DFT results

1. gas-phase dissociation Mo(NtBu)Br → Mo(NtBu) + Br: PBE0-D3(BJ)//ωB97X-D3(BJ) (remark: not checked against measurements; a ground state's spin is unsure) bond dissociation energy at 0 K 4.67 eV
2. dissociation of ZrCl2I into ZrCl2 and I in the gas phase: CCSD(T)//ωB97X-D3(BJ) (remark: not checked against measurements) bond dissociation energy at 0 K 3.77 eV
3. dissociation of PtOCl2 into PtCl2 and O in the gas phase: PBE0-D3(BJ)//ωB97X-D3(BJ) (remark: not checked against measurements; a ground state's spin is unsure) bond dissociation energy at 0 K 2.52 eV
4. the gas-phase dissociation AlPhCl → AlCl + Ph: CCSD(T)//ωB97X-D3(BJ) (remark: not checked against measurements) bond dissociation energy at 0 K 1.90 eV
5. reaction Mg(SH)2(g) → Mg(SH)(g) + SH(g): PBE0-D3(BJ)//ωB97X-D3(BJ) (remark: not checked against measurements) bond dissociation energy at 0 K 3.44 eV
6. the gas-phase dissociation CF2BrCF2Br → CF2Br + CF2Br, parent molecule: 1,2-dibromotetrafluoroethane: B2GP-PLYP-D3(BJ)//ωB97X-D3(BJ) (remark: not checked against measurements) bond dissociation energy at 0 K 3.63 eV
7. gas-phase dissociation RuCpH(CO) → RuH(CO) + Cp: B2GP-PLYP-D3(BJ)//ωB97X-D3(BJ) (remark: not checked against measurements) bond dissociation energy at 0 K 4.03 eV
8. gas-phase dissociation TeMeBr → TeBr + CH3: B2GP-PLYP-D3(BJ)//ωB97X-D3(BJ) (remark: not checked against measurements) bond dissociation energy at 0 K 2.13 eV
9. gas-phase dissociation SiMeCl → SiMe + Cl: r2SCAN-D4//ωB97X-D3(BJ) (remark: not checked against measurements) bond dissociation energy at 0 K 4.51 eV
10. gas-phase dissociation Mn(EtCp) → Mn + EtCp: PBE0-D3(BJ)//ωB97X-D3(BJ) (remark: not checked against measurements) bond dissociation energy at 0 K 2.49 eV
11. dissociation of CoHF into CoH and F in the gas phase: CCSD(T)//ωB97X-D3(BJ) (remark: not checked against measurements; spin-contaminated) bond dissociation energy at 0 K 5.19 eV
12. the gas-phase dissociation HfF2(OH)2 → HfF(OH)2 + F: B2GP-PLYP-D3(BJ)//ωB97X-D3(BJ) (remark: not checked against measurements) bond dissociation energy at 0 K 6.93 eV
13. dissociation of CF2ClI into CF2Cl and I in the gas phase: r2SCAN-D4//ωB97X-D3(BJ) (remark: not checked against measurements) bond dissociation energy at 0 K 1.95 eV
14. the gas-phase dissociation In(MeCp) → In + MeCp: B2GP-PLYP-D3(BJ)//ωB97X-D3(BJ) (remark: not checked against measurements) bond dissociation energy at 0 K 3.23 eV
15. reaction CF3SH(g) → CF3(g) + SH(g), parent molecule: trifluoromethanethiol: B2GP-PLYP-D3(BJ)//ωB97X-D3(BJ) (remark: not checked against measurements) bond dissociation energy at 0 K 3.15 eV
16. reaction Ru(CO)(NH3)(g) → Ru(CO)(g) + NH3(g): PBE0-D3(BJ)//ωB97X-D3(BJ) (remark: not checked against measurements) bond dissociation energy at 0 K 1.22 eV
17. gas-phase dissociation Zn(allyl)Me → Zn(allyl) + CH3: ωB97M-V//ωB97X-D3(BJ) (remark: not checked against measurements) bond dissociation energy at 0 K 3.07 eV
18. dissociation of TiCl(NH2)2 into Ti(NH2)2 and Cl in the gas phase: PBE0-D3(BJ)//ωB97X-D3(BJ) (remark: not checked against measurements) bond dissociation energy at 0 K 5.00 eV
19. the gas-phase dissociation Nb(NtBu)(OH) → Nb(NtBu) + OH: B2GP-PLYP-D3(BJ)//ωB97X-D3(BJ) (remark: not checked against measurements; a ground state's spin is unsure) bond dissociation energy at 0 K 4.89 eV
20. Os–F bond in gas-phase OsF: r2SCAN-D4//ωB97X-D3(BJ) (remark: not checked against measurements; includes a large, rough spin-orbit shift) bond dissociation energy at 0 K 4.81 eV
21. dissociation of WF4Cl2 into WF3Cl2 and F in the gas phase: r2SCAN-D4//ωB97X-D3(BJ) (remark: not checked against measurements) bond dissociation energy at 0 K 4.76 eV
22. reaction BH2(NH3)(g) → BH2(g) + NH3(g): PBE0-D3(BJ)//ωB97X-D3(BJ) (remark: not checked against measurements) bond dissociation energy at 0 K 1.44 eV
23. reaction SiH2(OSiH3)(g) → SiH2(g) + SiH3O(g): PBE0-D3(BJ)//ωB97X-D3(BJ) (remark: not checked against measurements) bond dissociation energy at 0 K 4.50 eV
24. dissociation of RuI2(CO)2 into RuI(CO)2 and I in the gas phase: ωB97M-V//ωB97X-D3(BJ) (remark: not checked against measurements) bond dissociation energy at 0 K 1.91 eV